Calculated properties

When the band of the antisymmetric Si-H stretch of SiH3 bonded to Sn (one mode per cell) at the reacting site after the step SiH4(g) → SiH3* + H* (at the two atoms of one dimer (bare Si and bare Sn)) on Si(001)-2×1 surface without adsorbates (2.4 nm² per periodic cell) is calculated with rev-vdW-DF2 (remark: the product may have lower forms), the harmonic wavenumber is 2160 cm⁻¹.